At the rev-vdW-DF2 level, h-boron nitride in P6_3/mmc (external pressure of 2 GPa) shows a change in volume of -4.625 %.
According to DFT-PBEsol, ScAlO3 in I4/mcm (at 8 GPa) has a change in volume of -3.527 %.
At the rev-vdW-DF2 level, PtTiSe2Te2 in P-3m1 (external pressure of 2 GPa) shows a change in volume of -3.879 %.
At the rev-vdW-DF2 level, Si3C2Ge in P3m1 (external pressure of 2 GPa) shows a change in volume of -2.506 %.
At the DFT-PBEsol level, the barium manganese antimonide BaMnSb2 in I4/mmm (external pressure of 2 GPa) shows a change in volume of -4.145 %.
According to DFT-PBEsol, the hafnium zirconium nitride HfZr3N4 in P-3m1 (external pressure of 8 GPa) has a change in volume of -2.762 %.
At the DFT-PBEsol level, the hafnium tin oxide Hf2SnO6 in P-3m1 (external pressure of 2.5 GPa) shows a change in volume of -0.992 %.
According to DFT (r2SCAN), the copper bismuth telluride CuBiTe2 in R-3m (external pressure of 6 GPa) has a change in volume of -8.281 %.